Calculated properties

[r2SCAN meta-GGA] ordered Hf0.25Zr0.75O2 (P-1, triclinic): Wulff shape elongation = 1.06, flatness of the Wulff polyhedron = 1.11, dominant facet family's share of the equilibrium crystal shape (ECS) area = 26 %, weighted surface energy of the Wulff shape = 1.30 J/m², energy of formation for a particle 5 nanometres in size = -3.627 eV per atom, sphericity of the Wulff shape = 0.88
[r2SCAN meta-GGA] KCa2Ta3O10 (P-1, triclinic): Wulff shape elongation = 1.04, flatness of the Wulff polyhedron = 2.99, dominant facet family's share of the equilibrium crystal shape (ECS) area = 61 %, weighted surface energy of the Wulff shape = 0.63 J/m², energy of formation for a particle 5 nanometres in size = -3.090 eV per atom, sphericity of the Wulff shape = 0.72
[r2SCAN+rVV10] La29As24Te4Se3 (I4/mmm, tetragonal): Wulff shape elongation = 1, flatness of the Wulff polyhedron = 1.09, weighted surface energy of the Wulff shape = 0.69 J/m², energy of formation for a particle 5 nanometres in size = -1.654 eV per atom, sphericity of the Wulff shape = 0.81
[r2SCAN+rVV10] Bi16Te23 (R3m, rhombohedral): Wulff shape elongation = 1
[r2SCAN+rVV10] Ta28HgTe4Se4 (P4mm, tetragonal): Wulff shape elongation = 1, flatness of the Wulff polyhedron = 10.06, dominant facet family's share of the equilibrium crystal shape (ECS) area = 84 %, weighted surface energy of the Wulff shape = 0.42 J/m², sphericity of the Wulff shape = 0.44
[r2SCAN meta-GGA] CsTi24Ta6Ga9C18O6 (P-62m, hexagonal): Wulff shape elongation = 1, flatness of the Wulff polyhedron = 10.10, dominant facet family's share of the equilibrium crystal shape (ECS) area = 85 %, weighted surface energy of the Wulff shape = 0.51 J/m²
[r2SCAN+rVV10] Zr5TlB8Bi (P-6m2, hexagonal): Wulff shape elongation = 1, flatness of the Wulff polyhedron = 7.49, dominant facet family's share of the equilibrium crystal shape (ECS) area = 78 %, weighted surface energy of the Wulff shape = 0.80 J/m²
[r2SCAN+rVV10] stannite Cu2HgGeTe4: Wulff shape elongation = 1, flatness of the Wulff polyhedron = 1.09, dominant facet family's share of the equilibrium crystal shape (ECS) area = 24 %, weighted surface energy of the Wulff shape = 0.49 J/m², energy of formation for a particle 5 nanometres in size = -0.017 eV per atom, sphericity of the Wulff shape = 0.97
[r2SCAN meta-GGA] Sc3Ta2Pb2B8 (Immm, orthorhombic): Wulff shape elongation = 1.1, flatness of the Wulff polyhedron = 7.23, dominant facet family's share of the equilibrium crystal shape (ECS) area = 79 %, weighted surface energy of the Wulff shape = 0.59 J/m², energy of formation for a particle 5 nanometres in size = -0.628 eV per atom, sphericity of the Wulff shape = 0.51
[r2SCAN meta-GGA] Zr4BN2 (Cmcm): Wulff shape elongation = 1.05, flatness of the Wulff polyhedron = 1.03, dominant facet family's share of the equilibrium crystal shape (ECS) area = 38 %, weighted surface energy of the Wulff shape = 2.02 J/m², energy of formation for a particle 5 nanometres in size = -1.108 eV per atom, sphericity of the Wulff shape = 0.92
[r2SCAN+rVV10] Nb3Se8Br4 (C2/m, monoclinic): Wulff shape elongation = 1.72, flatness of the Wulff polyhedron = 1.71, dominant facet family's share of the equilibrium crystal shape (ECS) area = 36 %, weighted surface energy of the Wulff shape = 0.17 J/m², energy of formation for a particle 5 nanometres in size = -0.740 eV per atom, sphericity of the Wulff shape = 0.81
[r2SCAN meta-GGA] PbZr2O2 (I4/mmm): Wulff shape elongation = 1, flatness of the Wulff polyhedron = 1.12, dominant facet family's share of the equilibrium crystal shape (ECS) area = 36 %, weighted surface energy of the Wulff shape = 1.01 J/m², energy of formation for a particle 5 nanometres in size = -2.154 eV per atom, sphericity of the Wulff shape = 0.95
[r2SCAN meta-GGA] Nb2F5 (Im-3m, cubic): Wulff shape elongation = 1, flatness of the Wulff polyhedron = 1, weighted surface energy of the Wulff shape = 0.43 J/m², energy of formation for a particle 5 nanometres in size = -2.989 eV per atom, sphericity of the Wulff shape = 0.92
[r2SCAN meta-GGA] Zr3AlC2 MAX phase (P63/mmc): Wulff shape elongation = 1.07, flatness of the Wulff polyhedron = 1, dominant facet family's share of the equilibrium crystal shape (ECS) area = 49 %, weighted surface energy of the Wulff shape = 2.02 J/m², energy of formation for a particle 5 nanometres in size = -0.593 eV per atom, sphericity of the Wulff shape = 0.93
[r2SCAN+rVV10] AgCu2SbS4 (I-42m): Wulff shape elongation = 1, flatness of the Wulff polyhedron = 1.04, dominant facet family's share of the equilibrium crystal shape (ECS) area = 23 %, weighted surface energy of the Wulff shape = 0.50 J/m², energy of formation for a particle 5 nanometres in size = -0.176 eV per atom, sphericity of the Wulff shape = 0.97
[r2SCAN meta-GGA] Ag4Bi2O5 (Pnna, orthorhombic): Wulff shape elongation = 1.61, flatness of the Wulff polyhedron = 1.26, dominant facet family's share of the equilibrium crystal shape (ECS) area = 64 %, weighted surface energy of the Wulff shape = 0.41 J/m², energy of formation for a particle 5 nanometres in size = -0.610 eV per atom, sphericity of the Wulff shape = 0.84
[r2SCAN meta-GGA] Sc3Ni8Pt (R3m, rhombohedral): Wulff shape elongation = 1, flatness of the Wulff polyhedron = 1.09, dominant facet family's share of the equilibrium crystal shape (ECS) area = 22 %, weighted surface energy of the Wulff shape = 2.02 J/m², energy of formation for a particle 5 nanometres in size = -0.287 eV per atom, sphericity of the Wulff shape = 0.96
[r2SCAN meta-GGA] hexagonal Mg3BN3: Wulff shape elongation = 1.94, flatness of the Wulff polyhedron = 1, dominant facet family's share of the equilibrium crystal shape (ECS) area = 46 %, weighted surface energy of the Wulff shape = 1.36 J/m², energy of formation for a particle 5 nanometres in size = -0.896 eV per atom, sphericity of the Wulff shape = 0.90
[r2SCAN+rVV10] LaBi6SbS12 (P21/m): Wulff shape elongation = 1.27, flatness of the Wulff polyhedron = 1.43, dominant facet family's share of the equilibrium crystal shape (ECS) area = 30 %, weighted surface energy of the Wulff shape = 0.43 J/m², energy of formation for a particle 5 nanometres in size = -0.595 eV per atom, sphericity of the Wulff shape = 0.88
[r2SCAN+rVV10] Bi3Te (Pmm2, orthorhombic) (remark: with most of the surface rearranged): Wulff shape elongation = 1.07, flatness of the Wulff polyhedron = 1, dominant facet family's share of the equilibrium crystal shape (ECS) area = 22 %, weighted surface energy of the Wulff shape = 0.34 J/m², energy of formation for a particle 5 nanometres in size = 0.066 eV per atom, sphericity of the Wulff shape = 0.96
[r2SCAN meta-GGA] MnCu7 (Fm-3m, cubic): Wulff shape elongation = 1, flatness of the Wulff polyhedron = 1, dominant facet family's share of the equilibrium crystal shape (ECS) area = 57 %, weighted surface energy of the Wulff shape = 1.57 J/m², energy of formation for a particle 5 nanometres in size = 0.164 eV per atom, sphericity of the Wulff shape = 0.94
[r2SCAN+rVV10] B-Ta2O5: Wulff shape elongation = 1.21, flatness of the Wulff polyhedron = 1, dominant facet family's share of the equilibrium crystal shape (ECS) area = 29 %, weighted surface energy of the Wulff shape = 1.33 J/m², energy of formation for a particle 5 nanometres in size = -3.004 eV per atom, sphericity of the Wulff shape = 0.92
[r2SCAN meta-GGA] HfTi5N5 (C2/m): Wulff shape elongation = 1, flatness of the Wulff polyhedron = 1.05, dominant facet family's share of the equilibrium crystal shape (ECS) area = 33 %, weighted surface energy of the Wulff shape = 1.69 J/m², energy of formation for a particle 5 nanometres in size = -1.638 eV per atom, sphericity of the Wulff shape = 0.81
[r2SCAN+rVV10] Ag2Te2Se (R-3m, rhombohedral) (remark: with most of the surface rearranged): Wulff shape elongation = 1.2, flatness of the Wulff polyhedron = 1.02, dominant facet family's share of the equilibrium crystal shape (ECS) area = 26 %, weighted surface energy of the Wulff shape = 0.41 J/m², energy of formation for a particle 5 nanometres in size = 0.080 eV per atom, sphericity of the Wulff shape = 0.93